{"compound": "amorphous multicomponent oxide with In, Ga and Zn cations in a mole ratio of 1:1:2", "system": "O atom (bonded to 4 Zn; 3.53 Å from the defect) at an O vacancy (charge 0; the missing O was bonded to 1 In, 1 Ga and 2 Zn; nearest metals Zn at 1.8 Å, In at 1.9 Å, Zn at 1.9 Å, Ga at 2.5 Å and Zn at 3.4 Å)", "method": "LAK on r2SCAN geometries", "remark": "such values missed their lab check; a learned potential made the glass; the sign means little, as η is near 1", "quadrupole coupling C_Q of ¹⁷O [MHz]": -0.64}